Calculated properties

Crystal & Symmetry & System & Method & Remark & Result \\
\hline
Cl-covered Rh(100) at a coverage of 20.9 Cl atoms/nm², starting from the clean surface & - & removal of one surface atom as RhCl3(g), lateral cell area of 1.15 nm² & rev-vdW-DF2//r2SCAN+rVV10 & not checked against measurements; a rebuilt layer, which a real surface needn't reach; an upper bound; r2SCAN+rVV10's magnetism here may be an artefact & E$_{removal}$ (easiest site found, any ligands from the surface) 4.05 eV \\
Co(CH$_{3}$N(CH$_{3}$)CH$_{2}$CHN(CH$_{3}$)CH$_{3}$) adsorbed on Co/Si-terminated CoSi$_{2}$(110) & - & - & RPBE//rev-vdW-DF2 & the same calculation in rev-vdW-DF2 missed its lab check & formation energy relative to Co(s), CH$_{4}$(g), NH$_{3}$(g) and H$_{2}$(g) 6.69 eV \\
surface reaction SiHI$_{3}$_ads → SiI$_{3}$_ads + H_ads on tetragonal MoSi$_{2}$(110) terminated by both Mo and Si atoms & - & - & rev-vdW-DF2 & this method missed its lab check; it probably has a faster way to split & barrier height from the adsorbed reactant to the transition state 0.55 eV; apparent activation barrier, referenced to the gas-phase reactant -2.53 eV \\
a-GaZnO (Ga:Zn = 5:1) & - & O atom (bonded to 2 Ga and 1 Zn; 2.74 Å from the defect) at interstitial H (charge -1; as a hydroxyl; nearest metals Ga at 2.5 Å, Ga at 2.5 Å, Ga at 2.5 Å, Zn at 2.6 Å and Ga at 3.2 Å) & r2SCAN & such values missed their lab check; a learned potential made the glass; metals trap two of the electrons & ¹⁷O QCC (C_Q) 5.41 MHz; electric-field-gradient (EFG) asymmetry η 0.75 \\
an O vacancy with added 2 H near the interface of amorphous HfO2 on amorphous InGa3Zn2O8 & - & 0.7 Å into the amorphous InGa3Zn2O8 from interface 1 & HISS & one site in one model; a nearby site is lower; a lower state of another sort isn't counted; a lower structure may be missing; the passivant doesn't stay bonded at the defect; includes a wider rearrangement of the stack; not checked against measurements & E$_{b}$ relative to 2 free H atoms (positive if bound), E$_{F}$ at the VBM of a-InGa$_{3}$Zn$_{2}$O$_{8}$ 12.53 eV; −ΔE for the capture of 2 free H atoms, E$_{F}$ at midgap of a-InGa$_{3}$Zn$_{2}$O$_{8}$ 8.72 eV \\
monoclinic zirconium(IV) oxide & - & C on the O site complexed with Nb on the Zr site (C$_{O}$–Nb$_{Zr}$), lowest-energy structure taken separately for each charge & r2SCAN & not checked against measurements & trace of the relaxation volume tensor for q = -2, E$_{F}$ at the VBM 7.1 Å^3; relaxation volume at charge -2, Fermi level at the bottom of the conduction band 6.9 Å^3 \\
bare TiN(100) & - & C atom (bonded to H, 2 C and Co) of intact adsorbed CoCp(CO)2, coverage 0.86 per nm² & r2SCAN ΔSCF on r2SCAN+rVV10 geometries & its lab check passed, but had no case like this; partly dissociated, with a bond stretched by over 18% & binding energy of the C 1s photoemission line (zero at the Fermi level, calibrated using one measured line) 284.49 eV \\
α-AlF3(01-12) at its sixfold site & - & ligand transfer F* + SiHCl(CH3)2 → H* + SiFCl(CH3)2, which hands H to a top Al atom (originally bonded to 6 F), 1.92 nm² cell & HSE06-D3(BJ)//r2SCAN+rVV10 & not checked against measurements & E$_{ads}$ of the reactant prior to reaction (more negative = stronger binding) -1.04 eV; reaction energy from the separated reactants to the separated products 0.49 eV; reaction energy before product desorption, relative to the separated reactants -0.90 eV; product desorption energy 1.39 eV \\
4H-carborundum & - & Be on the Si site complexed with F on the C site (Be$_{Si}$–F$_{C}$), 4H polytype, charge 0, spin 1/2, on the hexagonal site of Si and the quasi-cubic site of C, about C1 symmetry, nucleus: F with 2 Si at 1.85 Å, part of the defect, 2.58 Å from the atom with the most spin & HSE06 & this charge is never the stable one; in a test radical the isotropic part was over 25% off the all-electron value & principal value of A(¹⁹F) with the smallest magnitude 1382 MHz; principal value of A(¹⁹F) with the second-largest magnitude 1389 MHz; ¹⁹F principal hyperfine coupling constant (largest in magnitude) 1561 MHz; core-polarization contribution to the isotropic ¹⁹F hyperfine constant -8.68 MHz \\
H$_{2}$* → 2 H* on I-precovered Ir(111) (5.8 I/nm²) & - & simulation cell of 1.03 nm² in the surface plane & RPBE//rev-vdW-DF2 & an adsorbed state may be short-lived; only a state on top of the layer, and a chemisorbed one may have been missed; no saddle, as the path falls straight to the products & barrier along the proposed path, relative to the adsorbed reactant 0.12 eV \\
alpha-Al2O3 & R-3c & C on Al's site, net spin 1 μB at charge +2 and 0 μB at charge +1 & HISS & such values missed their lab check & photoluminescence linewidth at 0 K for recombination of a conduction-band electron with the defect in charge state +2 0.82 eV \\
silicon oxidation by aqueous H$_{2}$SO$_{5}$ in the cluster approximation (Si-Si bond of SiH(SiH$_{3}$)(OH)-SiH$_{3}$) & - & 1 mol dm⁻³ preassociated etchant, 3 further water molecules treated explicitly, oxidation in more than one elementary step & r2SCAN-D4/SMD//B3LYP-D4 & this method missed its lab check; the change with temperature is unreliable & decadic logarithm of the Eyring–Polanyi rate per bond in s⁻¹ at 80 °C with the pre-formed etchant complex at 1 mol dm⁻³ 2.8; decadic logarithm of the Eyring–Polanyi rate per bond in s⁻¹ at 130 °C with the pre-formed etchant complex at 1 mol dm⁻³ 2.9 \\
perovskite-phase SrTiO$_{3}$ with Ba occupying 6 of the Sr sites and Hf occupying 6 of the Ti sites in 8 formula units & - & solid solution modeled by a single SQS, zero applied stress, Cm space group, a ≤ b ≤ c in pseudocubic notation & PBEsol on r2SCAN+rVV10 geometries & not checked against measurements & ⟨Z*$_{aa}$⟩ of O -2.92 e; bb component of the Born effective charge tensor averaged over O sites -2.92 e; average Born effective charge of O along the c axis -2.80 e \\
ZrSiO$_{4}$ in the amorphous state & - & reaction Si-O + H2 → Si-H + H-O of one molecule with one Si-O bond, for one 1.61 Å Si–O bond chosen for a low-energy transition state, attacked Si bonded to 4 O, leaving O bonded to 1 Si and 1 Zr with a bond angle of 126° & r2SCAN+rVV10 & this method missed its lab check on reaction energies; a learned potential made the glass; the search is unsure in glasses with a metal; the attacked bond doesn't fully break & Gibbs energy of reaction Δ$_{r}$G (25 °C, all partial pressures 1 bar) 1.44 eV; Gibbs energy of reaction Δ$_{r}$G (400 °C, all partial pressures 1 bar) 1.91 eV; Gibbs energy of reaction Δ$_{r}$G (900 °C, all partial pressures 1 bar) 2.54 eV \\
pristine W(110) surface & - & reaction F* + SiMe3* → SiMe3F (ligand's removal by a reducing agent's fragment; following SiMe3F → SiMe3* + F*; the grafted Si is bonded to three W of the surface), 1.13 nm² slab cell & r2SCAN+rVV10 & not checked against measurements; other bonds change too & ΔE$_{rxn}$ (separated products) 1.40 eV; reaction energy to the adsorbed products, before desorption 0.11 eV; desorption energy of the gaseous product 1.29 eV \\
clean β-Si$_{3}$N$_{4}$(10-10) surface & - & surface Si atom (bonded to 3 N, and to C of the adsorbate; 0.3 Å above the adsorbate-free surface's top heavy atom) beside reacted aniline (split into C6H6N (on Si) and H (on N)), θ = 0.76 nm⁻² & r2SCAN ΔSCF on r2SCAN+rVV10 geometries & its lab check passed, but had no case like this; other products may be lower & BE(Si 2p3/2) relative to E$_{vac}$ of the surface prior to adsorption (single-line experimental calibration) 107.88 eV; Si 2p3/2 CLS relative to the substrate component 0.50 eV; initial-state contribution to the Si 2p3/2 core-level shift relative to the substrate peak 0.64 eV; core-hole screening contribution to the Si 2p3/2 BE shift relative to the substrate signal -0.14 eV \\
hydroxylated α-cristobalite SiO$_{2}$(101) (single silanols, 4.9 OH/nm²) & - & band of the umbrella of CH3 bonded to Al (one mode per cell) at the reacting site after the step O-SiMe3* + AlMe2(OiPr) → O-AlMe(OiPr)* + SiMe4 (earlier: SiMe3(NMe2) binds at O-H and loses NMe2 as HNMe2), lateral cell size 1.6 nm² & PBEsol & such values missed their lab check in r2SCAN+rVV10; the product may have lower forms & vibrational frequency in the harmonic approximation 1171 cm^-1 \\
a-InZnO (In:Zn = 1:5) & - & O atom (bonded to 1 In and 3 Zn; 3.75 Å from the defect) at interstitial H (charge -1; as a hydroxyl; nearest metals Zn at 2.3 Å, Zn at 2.3 Å, Zn at 2.6 Å, In at 2.6 Å and In at 2.6 Å) & LAK on r2SCAN geometries & such values missed their lab check; a learned potential made the glass; metals trap two of the electrons, and in HSE06 such forms are almost never as stable as charge +1 & ¹⁷O QCC (C_Q) 1.71 MHz \\
a-InZnO (In:Zn = 1:2) & - & O atom (of a hydroxyl; neighbours Zn at 2.04 Å (which has 4 O), In at 2.16 Å (6 O), Zn at 2.20 Å (5 O); H at 0.974 Å; 0.97 Å from the defect) at interstitial H (charge +1; as a hydroxyl; nearest metals Zn at 2.4 Å, Zn at 2.5 Å, Zn at 2.5 Å, In at 2.6 Å and Zn at 2.6 Å), convolved with a 1 eV broadening function, energies calibrated on the observed peak of ZnO & r2SCAN with half a core hole & such values missed their lab check; a learned potential made the glass & O K-edge absorption onset at a cross section of 0.25 Mb 533.92 eV; intensity-weighted mean energy of the O K-edge absorption (528–548 eV) 540.00 eV; 1st peak energy in O K-XANES (of 2 peaks) 535.8 eV; O K-edge absorption peak energy (2nd of 2 peaks) 541.1 eV \\
platinum dialuminide & No. 225 & fluorite structure, strained along the (110) plane normal with transverse dimensions clamped & r2SCAN & not checked against measurements; in r2SCAN an instability sets in before the peak & theoretical strength σ$_{th}$ without Poisson contraction (uniaxial strain, first Cauchy stress peak) 25.9 GPa; ε$_{eng}$ at peak tensile stress 24 %; ideal strength σ$_{max}$ normalised to the longitudinal elastic modulus 0.127 \\
gas-phase ion-pair formation e⁻ + TeCl(SMe) → TeCl⁻ + SMe⁺ (rearranged) + e⁻ & - & - & CCSD(T)//ωB97X-D3(BJ) & not checked against measurements & thermodynamic energy threshold E$_{thr}$ at 0 K 7.74 eV \\
wurtzite GaN & P63mc & As on N's site next to Be on Ga's site, charge 0, spin 1/2, about Cs symmetry, nucleus: Ga with 4 N at 1.94 to 1.95 Å, 4.77 Å from the atom with the most spin, mean of 2 alike & PBEsol on HSE06 geometries & - & N↑ − N↓ in the atom's Voronoi cell 0.010 electrons \\
AbA CaC AcA-stacked WS$_{2}$/MoS$_{2}$/WS$_{2}$ heterotrilayer (bottom layer first) & - & site order bottom to top, uppercase = anion, coherently strained layers & optB86b-vdW & not checked against measurements; this method probably binds layers somewhat too strongly & binding energy per interface between layers 25.21 meV Å⁻² \\
a-InGaO (In:Ga = 2:1) & - & O atom (bonded to 2 In and 2 Ga; 2.86 Å from the defect) at an O vacancy (charge 0; the missing O was bonded to 2 In and 1 Ga; nearest metals Ga at 1.6 Å, In at 2.0 Å, In at 2.6 Å, In at 3.1 Å and In at 3.4 Å) & r2SCAN & such values missed their lab check; a learned potential made the glass & ¹⁷O QCC (C_Q) -3.41 MHz; electric-field-gradient (EFG) asymmetry η 0.45 \\